First-principles data

At the transition-state theory on r2SCAN+rVV10 level, the reaction CCTBA → Co2(CO)6* + C6H10* (CCTBA = dicobalt hexacarbonyl tert-butylacetylene) on bare Ru(0001) (1.01 nm² cell, gas at 10 Pa) (remark: this method missed its lab check on sticking probabilities; a higher saddle may lie on the way; crowded by its periodic images; the adsorbed molecule has a nearly broken bond; the saddle covers only part of the step; the saddle may be that of another motion; with estimated vibrations) shows a log₁₀ of the Arrhenius prefactor for the surface reaction starting from the adsorbed state, in s⁻¹, at 250 °C of 12.9 and a log10 of the first-order rate constant for reaction of the adsorbed species, in s⁻¹, at 250 °C of 8.0.
According to transition-state theory on r2SCAN+rVV10, the reaction [C5H4N]* + Mo(PhEt)2 → [C5H4N]Mo(PhEt)* + PhEt (Mo(PhEt)2 = bis(ethylbenzene)molybdenum) at a full inhibitor layer of pyridine (bound by pyridine → C5H4N* + ½ H2; 4.6 per nm²) on bare Mo(110) slab (1.54 nm² cell, gas at 10 Pa) (remark: not checked against measurements; a structure isn't fully relaxed; from a constrained structure, not a true saddle; with estimated vibrations) has a log₁₀ of the Arrhenius prefactor for the surface reaction starting from the adsorbed state, in s⁻¹, at 250 °C of 12.5 and a log10 of the first-order rate constant for reaction of the adsorbed species, in s⁻¹, at 250 °C of -14.4.